| crystal | system | method | remark | result |
|---|---|---|---|---|
| vitreous La2Hf2O7 | reaction La-O + HF → La-F + H-O of one molecule with one La-O bond, after reaction at a representative 2.4 Å La–O bond, attacked La with 7 O neighbours, leaving O with 1 Hf and 2 La at 100°, 106° to the bond | r2SCAN+rVV10 | a learned potential made the glass; other bonds change too; the molecule falls apart with no barrier; the attacked bond doesn't fully break | Bader charge of the attacked La 2.17 e; Bader charge of the leaving O -1.36 e; Bader charge of the molecule's F -0.80 e; Bader charge of the transferred H 0.63 e |
| vitreous La2O3 | reaction La-O + H2 → La-H + H-O of one molecule with one La-O bond, for one 2.41 Å La–O linkage taken as typical, its target La having 7 bonds to O and its leaving O bridging 3 La at 104° and 122° to the linkage, with the molecule at the site before reaction | r2SCAN+rVV10 | a learned potential made the glass; other bonds change too | Bader charge of the attacked La 2.10 e; Bader charge of the leaving O -1.37 e; Bader charge of the molecule's attacking H 0.06 e; Bader charge of the transferred H -0.10 e |